Simulation summary

With r²SCAN+rVV10 with HSE06 band edges, we obtain for an O-on-Sb substitution in Ba2MgBiSb (space group Cmc21) (at the chemical potential limit most favorable to the defect) a formation energy with Fermi level in mid gap of 2.48 eV. Calculations on a (011)-oriented surface of AuP10 (space group P-1) (outermost layer P, subsurface 3 P) with r²SCAN+rVV10 yield a calculated gap at face of 1.06 eV. Calculations on a self-trapped electron polaron in HgZn2S3 (space group Fdd2) with r²SCAN (remark: no self-trapped carrier was found) yield a trapping energy of 0.00 eV. Calculations on a (010)-oriented surface of Ga2AlN3 (space group Imm2) (outermost layer GaN, subsurface AlN) with r²SCAN yield a surface energy of 2.04 J/m2. With r²SCAN+U, we obtain for a (001)-oriented surface of CaFe3O(PO4)3 (space group P21/m) (outermost layer O, subsurface 3 O, from the bulk band edges) an ionization energy of 8.51 eV. With r²SCAN, we obtain for a (100)-oriented surface of cubic Laves phase LaMg2 (outermost layer La, subsurface 2 Mg and, on the other side, outermost layer 2 Mg, subsurface La) a mean surface energy of 0.94 J/m² and a mean tensile surface stress averaged over directions of 0.4 N/m. With r²SCAN, we obtain for a neutral Nb vacancy in AlB2-type NbB2 (space group P6/mmm) (Nb-rich) a defect formation energy of 1.32 eV. Calculations on a (101)-oriented surface of La2Pd4P3 (space group I-4m2) (outermost layer a half-occupied layer of La, subsurface Pd, La and P and, on the other side, outermost layer a half-occupied layer of La, subsurface Pd) with r²SCAN yield a mean surface energy of 1.37 J/m² and a mean tensile surface stress averaged over directions of 0.7 N/m. Calculations on a W-on-Ta substitution in ordered LiTa0.5Nb0.5O3 (space group R3) with DD-RSH-CAM yield an emission width at 300 K (hole capture at charge 0) of 0.77 eV. With r²SCAN with HSE06 band edges, we obtain for a Fe-on-Zr substitution in orthorhombic lead zirconate a zero phonon line (hole capture at charge -2) of 2.79 eV, a relaxation energy (hole capture at charge -2) of 0.87 eV, a mean phonon energy (hole capture at charge -2) of 63 meV, a classical barrier to nonradiative capture (hole capture at charge -2) of 1.05 eV, an emission peak if radiative (hole capture at charge -2) of 1.92 eV and an emission width at 300 K (hole capture at charge -2) of 0.60 eV. With r²SCAN with HSE06 band edges, we obtain for a Mg-on-Ga substitution in Ga3O3(PO4) (space group R3m) (remark: further charges may be stable) a transition level above valence band (0/-1) of 1.87 eV and a transition level below conduction band (0/-1) of 3.56 eV. Calculations on ordered Cd0.75Zn0.25S (space group P-43m) with r²SCAN yield a volume of 23.8 Å³/atom. With r²SCAN+rVV10 with HSE06 band edges, we obtain for a La-on-Ba substitution in Ba2BiInSe5 (space group Cmc21) (position 4a, x/a = 0, y/b = 0.11, z/c = 0) a transition level above valence band (+1/0) of 1.77 eV and a transition level below conduction band (+1/0) of 0.01 eV. Calculations on a random alloy of Mg0.25Zn0.75SiP2 (space group I-42d) with HSE06 yield a calculated band gap with spin-orbit coupling of 2.00 eV and a calculated gap bowing of -0.08 eV. Calculations on a (001)-oriented surface of uranium oxyselenide (space group P4/nmm) (outermost layer Se, subsurface U) with r²SCAN yield a moment within spheres of topmost atoms (U) of 1.79 μB. With HSE06, we obtain for the (10-10) surface of SiO2 (space group P6322) (ending in half a plane of O over Si2O, from the bulk band edges) an ionization energy of 9.39 eV. When SiO2 (amorphous) is measured, the ionisation energy is 9.4 eV.